{"formula": "Pt on Si's site near the interface of pseudomorphic Si0.75Ge0.25 on Si(001)", "case": "d = 2.1 Å from interface 1 into Si0.75Ge0.25, NN: 4 Si", "xc": "hybrid DFT (HSE06)", "remark": "one site in one model; one charge is only metastable", "+2/+1 trap level above the Si0.75Ge0.25 valence band edge [eV]": -0.19, "CTL (+2/+1) depth below the Si0.75Ge0.25 CBM [eV]": 1.10, "(+2/+1) charge transition level above the Si VBM [eV]": 0.07, "separation of the Si conduction-band bottom from the +2/+1 charge-state transition level, E_CBM − ε [eV]": 1.05, "+1/0 trap level above the Si0.75Ge0.25 valence band edge [eV]": -0.01, "CTL (+1/0) depth below the Si0.75Ge0.25 CBM [eV]": 0.92}
{"formula": "near-interface Ge vacancy in SiO2/Si0.75Ge0.25(110) (Si0.75Ge0.25 pseudomorphic to Si)", "case": "6.8 Å from interface 1 on the Si0.75Ge0.25 side, at a site with 1 Ge and 3 Si nearest neighbours", "xc": "TASK", "remark": "one site in one model; one charge is only metastable; a nearby site is lower; a lower state of another sort isn't counted; not converged with the cell's size; the same calculation in HSE06 missed its lab check", "+1/0 trap level above the Si0.75Ge0.25 valence band edge [eV]": -0.47}
{"formula": "V_Si near the interface of HfO2-capped SiO2 on Si0.75Ge0.25(001) strained to Si", "case": "in Si0.75Ge0.25, 1.6 Å off interface 4, lower face (001) of Si0.75Ge0.25 against SiO2, bonded to 4 Si", "xc": "HISS", "remark": "one site in one model; one charge is only metastable; the defect moves or rebonds away from this site; includes a wider rearrangement of the stack; not converged with the cell's size; the same calculation in HSE06 missed its lab check", "+2/0 trap level above the Si0.75Ge0.25 valence band edge [eV]": -0.11, "+1/0 trap level above the Si0.75Ge0.25 valence band edge [eV]": -0.04}